Calculated properties

rhombohedral MgCdSeTe [R3m] | r2SCAN meta-GGA | directionally averaged hole effective mass (harmonic mean): 0.316 m0
tetragonal Ga4AsPSb2 [I-4] | HSE12 | directionally averaged hole effective mass (harmonic mean): 0.186 m0 | G_VRH: 44.10 GPa | Young's modulus (Voigt–Reuss–Hill average): 108.7 GPa | highest Gamma-point phonon wavenumber of the calculated cell: 351.1 cm-1 | ΔE_mix vs. I-42d Ga2AsSb and I-42d Ga2PSb: 1.188 meV/atom | isotropic Poisson ratio (VRH): 0.232
orthorhombic Mg2CdZnTe3Se [Pmm2] | DFT (PBEsol) | directionally averaged hole effective mass (harmonic mean): 0.557 m0 | G_VRH: 14.92 GPa | Young's modulus (Voigt–Reuss–Hill average): 40.03 GPa | highest Gamma-point phonon wavenumber of the calculated cell: 279.1 cm-1 | ΔE_mix vs. Pmm2 Mg2CdZnTe4 and Pmm2 Mg2CdZnSe4: 14.58 meV/atom | isotropic Poisson ratio (VRH): 0.342
trigonal Cs2AgRhH6 [P-3m1] | r2SCAN meta-GGA | directionally averaged hole effective mass (harmonic mean): 1.768 m0
Sc2SSe2 [Immm] | r2SCAN meta-GGA | directionally averaged hole effective mass (harmonic mean): 0.333 m0
trigonal Si7C5 [P31m] | TPSS | directionally averaged hole effective mass (harmonic mean): 0.578 m0 | enthalpy of mixing ΔH_mix with respect to pure P63/mmc silicon and P63/mmc carbon: -123.3 meV/atom
Ba2In2O5 [P4/mmm] | r2SCAN+rVV10 (remark: doubtful) | directionally averaged hole effective mass (harmonic mean): 0.759 m0
orthorhombic BaCdPt2O6 [Amm2] | DFT-LDA (remark: doubtful) | directionally averaged hole effective mass (harmonic mean): 2.067 m0
rhombohedral HfV3S6 [R-3] | r2SCAN-L | directionally averaged hole effective mass (harmonic mean): 2.241 m0
InFBrI [R3m] | r2SCAN+D3(BJ) (remark: doubtful) | directionally averaged hole effective mass (harmonic mean): 0.663 m0
hexagonal FrScO2 [P63/mmc] | r2SCAN+D3(BJ)-ATM | directionally averaged hole effective mass (harmonic mean): 0.880 m0
monoclinic Zn4Te3Se [Cm] | r2SCAN meta-GGA (remark: doubtful: this method may have relaxed the cell to another structure than the given one) | directionally averaged hole effective mass (harmonic mean): 0.432 m0 | G_VRH: 9.84 GPa | Young's modulus (Voigt–Reuss–Hill average): 24.50 GPa | highest Gamma-point phonon wavenumber of the calculated cell: 237.2 cm-1 | ΔE_mix vs. I4/m ZnSe and I4/m ZnTe: 10.18 meV/atom
triclinic AuCuInGaTe3Se [P1] | r2SCAN meta-GGA (remark: doubtful: the gap is so narrow that the bands may be inverted) | directionally averaged hole effective mass (harmonic mean): 0.128 m0
trigonal Ga2B4As3Sb3 [P3m1] | TASK | directionally averaged hole effective mass (harmonic mean): 0.175 m0
orthorhombic BeCdSe2 [Pmc21] | r2SCAN meta-GGA | directionally averaged hole effective mass (harmonic mean): 0.434 m0
hexagonal KAlSi [P63/mmc] | DFT (PBEsol) | directionally averaged hole effective mass (harmonic mean): 0.236 m0 | G_VRH: 24.55 GPa | Young's modulus (Voigt–Reuss–Hill average): 59.61 GPa | elastic constant C11: 114.3 GPa | elastic constant C12: 35.22 GPa
monoclinic KTlS [P21/m] | mBEEF | directionally averaged hole effective mass (harmonic mean): 1.169 m0
tetragonal Ca4SbTe2Cl [I4/mmm] | DFT (PBEsol) | directionally averaged hole effective mass (harmonic mean): 0.498 m0 | G_VRH: 23.00 GPa | Young's modulus (Voigt–Reuss–Hill average): 57.05 GPa | elastic constant C11: 92.72 GPa | elastic constant C12: 13.56 GPa
hexagonal LiSrAs [P63/mmc] | EV93 | directionally averaged hole effective mass (harmonic mean): 0.286 m0
rhombohedral CaHgBr2 [R-3m] | r2SCAN meta-GGA | directionally averaged hole effective mass (harmonic mean): 1.423 m0
tetragonal ReAlSn [I4mm] | WC (remark: doubtful: the gap is so narrow that the bands may be inverted) | directionally averaged hole effective mass (harmonic mean): 0.632 m0
orthorhombic In2SSe2 [Imm2] | HLE17 (remark: doubtful) | directionally averaged hole effective mass (harmonic mean): 1.721 m0
monoclinic K2AcLaTe4 [P2/m] | r2SCAN+D3(BJ) | directionally averaged hole effective mass (harmonic mean): 0.507 m0
AgAuSnO2 [C2/c] | LAK | directionally averaged hole effective mass (harmonic mean): 0.491 m0
rhombohedral KRb2TlCl6 [R-3] | r2SCAN meta-GGA (remark: doubtful) | directionally averaged hole effective mass (harmonic mean): 2.506 m0
trigonal Cd4Zn2SSe5 [P3m1] | PBEsol+D3(BJ) | directionally averaged hole effective mass (harmonic mean): 0.261 m0
tetragonal Cs2CaMgAs2 [P-4m2] | r2SCAN meta-GGA (remark: doubtful) | directionally averaged hole effective mass (harmonic mean): 1.900 m0
HgZn2Te3 [C2] | TASK | directionally averaged hole effective mass (harmonic mean): 0.408 m0
monoclinic BaSrScTaO6 [Cm] | DFT-LDA (remark: doubtful) | directionally averaged hole effective mass (harmonic mean): 1.766 m0
monoclinic Cu2B2STeSe2 [C2] | r2SCAN meta-GGA | directionally averaged hole effective mass (harmonic mean): 0.288 m0 | highest Gamma-point phonon wavenumber of the calculated cell: 599.1 cm-1 | ΔE_mix vs. C2 Cu2B2SSe3 and C2 Cu2B2STe3: 16.11 meV/atom
tetragonal MgZnSi2Sb4 [I-4] | r2SCAN meta-GGA | directionally averaged hole effective mass (harmonic mean): 0.147 m0
MgZn4S4Se [R3m] | r2SCAN meta-GGA | directionally averaged hole effective mass (harmonic mean): 0.458 m0